- ordered ZrS1.5Te0.5 (Pmn2_1), (010) biaxial strain, ε_∥ = -3%, ε_⊥ = 0: SCAN computed band gap 0.0 eV
- NbW3 (Fm-3m): SevenNet-l3i5 (machine-learned potential) shear modulus (Hill average) 72.85 GPa, Young's modulus (Hill average) 202.5 GPa, elastic constant C11 389.7 GPa, elastic constant C12 264.2 GPa, elastic constant C44 80.49 GPa, Poisson's ratio (Hill average) 0.390
- In2ScAlO6 (P4/mmm): MACE-MPA-0 (machine-learned potential) volume 12 Å³ per atom
- Fe4Co3Ni (P4/mmm): PET-OMat-S (machine-learned potential) volume 11 Å³ per atom
- CdGeCS (Pmm2): PET-MAD-S 1.6 (machine-learned potential) volume 18 Å³ per atom
- ordered K0.5Li0.5Te (P6_3/mmc): HSE06 computed band gap 0.8 eV
- Ti3Co2NiSi3 (Amm2), uniaxially strained by -1.5% along [100]: PBEsol volume 13 Å³ per atom
- ordered In0.5Al0.5N (P3m1), uniaxially strained by -1.5% along [0001]: PBEsol energy relative to the unstrained cell 2.694 meV/atom, uniaxial stress, positive in tension -4.157 GPa